First-principles data

compound	symmetry	case	method	remark	formation energy [eV]
Cl6 Tc1 Tl2	Fm-3m	neutral Tl antisite on the Tc site (TlTc), 36-atom cell, from the pure elements	MS-PBEl	doubtful: it includes the strain energy of another functional's geometry	0.4
MgNi2O5	C2221	neutral Mg interstitial, 32-atom cell, from the pure elements	PBEsol	-	-4.0
Ca2 Ir1 La1 Sr1	P4/mmm	neutral Ca antisite on the Sr site (CaSr), 30-atom cell, from the pure elements	HSE06	doubtful: it includes the strain energy of another functional's geometry	0.0
Cu1 K1 Se1	P63/mmc	neutral vacant Se site (VSe), 24-atom cell, from the pure elements	AM05	doubtful: it includes the strain energy of another functional's geometry	4.2
La1 Mg1 Si2	I41/amd	neutral vacant Mg site (VMg), 32-atom cell, from the pure elements	PBEsol	-	1.5
Ag8 Cu1	P-31m	neutral vacant Ag site (VAg) (next to 9 Ag and 3 Cu), 27-atom cell, Cu-rich	PBEsol	doubtful	1.0
Al1 As2 Ga3 P2	Pm	neutral Li interstitial (Li_{i}), 32-atom cell, from the pure elements	r²SCAN+D4	-	0.7
Pt2 Sc3 Sn3	P31m	neutral Sc antisite on the Sn site (ScSn), 24-atom cell, from the pure elements	BEEF-vdW	doubtful: it includes the strain energy of another functional's geometry	-0.2
Ge4 Ru3 W1	R3	neutral vacant W site (VW), 32-atom cell, from the pure elements	optB88-vdW	doubtful: it includes the strain energy of another functional's geometry	-1.2
As3 Ba2 Pd4 Zn1	P-4m2	neutral Zn antisite on the As site (ZnAs) (5-fold site), 30-atom cell, from the pure elements	HSE06	doubtful: it includes the strain energy of another functional's geometry	0.6
N6 Ta1 Ti5	C2/m	neutral He interstitial (He_{i}), 36-atom cell, from the pure elements	PET-OMat-S (machine-learned potential)	-	3.3
Al4 Rh3 Ru1	Pmmm	neutral vacant Ru site (VRu), 32-atom cell, from the pure elements	r²SCAN+D3(BJ)-ATM	-	2.3